1. interstitially incorporated Rh in amorphous Hf₂Si₂O₅N₂, total charge -1, EF halfway between the band edges, sample mean over cells with the metal at each cell's lowest-energy site: DD-PBE0 on r2SCAN geometries (remark: not checked against measurements; a learned potential made the glass) insertion energy relative to an isolated Rh atom -2.10 eV
2. rutile SnO₂ (P4₂/mnm, #136), In(Sn) center, charge +1, spin 1, about C2v symmetry, nucleus: Sn with 6 O at 2.05 to 2.08 Å, 4.79 Å from the atom with the most spin, mean of 4 alike: PBEsol on HSE06 geometries (remark: not a gapped ground state in this method) Voronoi spin population of the atom -0.001 electrons
3. cubic In₂O₃, Mg(In)-Hf(In) pair, defect charge 0, 6-fold In site (In–O 2.13–2.23 Å) and 6-fold In site (In–O 2.18 Å): DFT (r2SCAN) average Bader charge of 2 O atoms 1.4 Å from the defect center -1.35 e, O Bader charge (one atom, 2.6 Å from the defect center) -1.33 e, average Bader charge of 3 O atoms 2.8 Å from the defect center -1.32 e, In Bader charge (one atom, 2.9 Å from the defect center) 1.93 e, O Bader charge (one atom, 3.1 Å from the defect center) -1.32 e, average Bader charge of 2 O atoms 3.5 Å from the defect center -1.33 e
4. tetragonal SrTiO3 (I4/mcm), Ru on Ti's site, charge +2, spin 1, about C1 symmetry, nucleus: O with 1 Ru at 1.88 Å, 1 Ti at 2.12 Å and 2 Sr at 2.70 to 2.73 Å, 1.88 Å from the atom with the most spin: PBEsol on HSE06 geometries (remark: some of the distortion may be the host's own) isotropic ¹⁷O HFCC -1.14 MHz, axial component of the ¹⁷O hyperfine tensor, (A∥ − A_iso)/2 -8.42 MHz, ¹⁷O CQ -2.64 MHz, Voronoi spin population of the atom 0.101 electrons
5. Si vacancy with added H near the interface of HfO2/SiO2 on Si(001), d = 3.0 Å into Si, interface 1: upper Si(001)/SiO₂: DFT (r2SCAN) (remark: one site in one model; a nearby site is lower; a lower state of another sort isn't counted; not checked against measurements) detachment energy of hydrogen as a free atom, with the charge state staying at +1 3.32 eV, detachment energy of hydrogen as a free atom, with the charge state staying at 0 3.35 eV, detachment energy of hydrogen as a free atom, with the charge state staying at -1 3.17 eV, dissociation energy to release a free H atom with the Fermi level at the VBM of Si (positive if bound) 3.32 eV, binding energy relative to an isolated H atom with the Fermi level at Si midgap (positive = bound) 3.32 eV
6. reaction SiH3CH3* → CH3* + SiH3* on Si-terminated PtSi(011) (axes b < a < c) precovered with 5.1 F per nm², surface cell area 1.58 nm²: RPBE//rev-vdW-DF2 (remark: the surface itself rearranges; the layer rearranges into a higher form than its reference, and a lower one may exist) Ea of the reverse step, with the products adsorbed apart as the reference 2.15 eV
7. clean Mo(110), band of the antisymmetric C-H stretch of CH3 bonded to three Mo (the higher in wavenumber of 2 such; one mode per cell) at the reacting site before the step Me* + H* → CH4 (earlier: CH4 dissociates at a bond to H), cell area 1.1 nm²: r2SCAN+rVV10 (remark: not checked against measurements) infrared band strength per cell for out-of-plane polarisation 0.2 km/mol
8. wurtzite ZnO, Ir(Zn) center, lowest formation energy configuration for each q: hybrid DFT (HSE06) (remark: not checked against measurements) charge-state +1 relaxation volume, Fermi level pinned to the valence band edge 9.2 Å3, relaxation volume for q = +1, EF at the CBM 11.8 Å3, ∂E^f/∂ε_biax, (001) plane, tensile ε > 0, q = +1, EF = VBM -171 meV/%, strain sensitivity of the defect formation energy under [100] uniaxial tensile stress, signed minimum over orientations (q = +1, Fermi level at VBM) -74 meV/%, strain coefficient of the formation energy (tension positive) for uniaxial loading along [100] with free lateral relaxation, most positive over orientations, charge +1, Fermi level at EV -35 meV/%
9. a single Zn adatom at a close-packed step of V(110): r2SCAN+rVV10 (remark: this method missed its lab check on barriers) activation energy for adatom hopping along the foot of the step 0.170 eV
10. abstraction Nb(CH₃)₃Cl₂(g) + NH₂(g) → Nb(CH₂)(CH₃)₂Cl₂(g) + NH₃(g): ωB97M-V//ωB97X-D3(BJ) ratio of the Eckart tunneling-corrected to the uncorrected rate constant for the highest TS at 100 °C 7.7, ratio of the Eckart tunneling-corrected to the uncorrected rate constant for the highest TS at 200 °C 3.5, ratio of the Eckart tunneling-corrected to the uncorrected rate constant for the highest TS at 300 °C 2.4, ratio of the Eckart tunneling-corrected to the uncorrected rate constant for the highest TS at 400 °C 1.9
11. hexagonal Ti (P6₃/mmc, #194), mode I cleavage on (10-11), fracture between adjacent planes of atoms initially 1.86 Å apart: DFT (r2SCAN) (remark: in r2SCAN the structure is unstable, or nearly so, even before it's strained; r2SCAN probably overstates the clean faces' magnetism) normal traction Tn at rigid opening δ = 1.4 Å 17.2 GPa, normal traction Tn at rigid opening δ = 1.9 Å 12.6 GPa, normal traction Tn at rigid opening δ = 2.6 Å 6.85 GPa, normal traction Tn at rigid opening δ = 3.6 Å 1.91 GPa
12. product complex of the gas-phase protolysis RhCp(CO)2 + PH3 → Rh(PH2)(CO)2 + CpH, multiplicity: singlet: ωB97M-V//ωB97X-D3(BJ) (remark: not checked against measurements) 298 K enthalpy referenced to the isolated reactants 47.9 kJ/mol
13. N-doped amorphous Ga-Zn-O (one N_O, Ga:Zn = 2:1), averaged over 4 sites with the defect anion coordinated by 2 Ga and 2 Zn, EF at the CBM, referenced to ½N₂ and ½O₂: hybrid DFT (HSE06) (remark: a learned potential made the glass; not checked against measurements, and a related check on crystals missed) energy of formation for charge state -1 3.24 eV
14. hydroxylated m-HfO₂(-111) surface (OH coverage: 2.3 nm⁻² terminal, 2.3 nm⁻² bridging), band of the bend of OH bonded to two Hf (the higher in wavenumber of 2 such; one mode per cell) at the reacting site before the step O-H* + AlMe3 → O-AlMe2* + CH4, cell area 1.3 nm²: rev-vdW-DF2 (remark: such values missed their lab check in r2SCAN+rVV10) harm. freq. 1080 cm⁻¹
15. N diffusion into the Sc-terminated ScSi(010) surface, axes c < a < b, 5.2×10¹⁴ N atoms/cm² adlayer (3 per cell), weakest-bound atom, others on the surface, most stable surface site → most stable site ≤ 2.15 Å deep: rev-vdW-DF2 (remark: not checked against measurements; a lower route may have been missed) overall barrier height excluding zero-point energy 0.51 eV, ZPE-corrected barrier minus uncorrected barrier 0 eV, pre-exponential factor k0 of the rate coefficient at 300 °C 5e+12 s⁻¹
16. monoclinic ZrO2 (P21/c), Y on Zr's site next to a vacancy of O, charge +1, on the O site with 3 Zr at 2.05 to 2.16 Å: DFT (r2SCAN) O Bader charge (one atom, 2.1 Å from the defect center) -1.32 e, O Bader charge (one atom, 2.3 Å from the defect center) -1.32 e, O Bader charge (one atom, 2.4 Å from the defect center) -1.36 e, O Bader charge (one atom, 2.5 Å from the defect center) -1.37 e, O Bader charge (one atom, 2.8 Å from the defect center) -1.34 e, Zr Bader charge (one atom, 2.8 Å from the defect center) 2.61 e